Compound  Symmetry  Method  CIELAB lightness L*  CIE a*  b* (CIELAB color)  C*
ordered SrMg₀.₈Zn₀.₂  P4/mmm  DFT-r2SCAN  82  -5  1  5
TiAg2  P6/mmm  DFT-r2SCAN  82  -1  13  13
SrPd₂GeSi  I4mm  DFT-r2SCAN  78  2  22  22
Ca4RhPd  C2/c  DFT-r2SCAN  77  -1  10  10
Pd6AgAu  P4/mmm  DFT-r2SCAN  84  0.00  4  4
Ta8W  I4/mmm  DFT-r2SCAN  71  4  -1  4
Ca₂PdSn  Amm2  DFT-r2SCAN  77  5  -2  5
CaLa₂P₂  P4/mbm  r²SCAN+rVV10  64  1  -3  3
Ti₂Nb₂GaC₃  P6₃/mmc  DFT-r2SCAN  81  -4  12  13
Fe2B3  P63/mmc  DFT-r2SCAN  76  2  5  6
Ba₂Ca₆Rh  Fm3̄m  DFT-r2SCAN  79  -5  4  6
CaScPdPt  F4̄3m  DFT-r2SCAN  79  2  7  7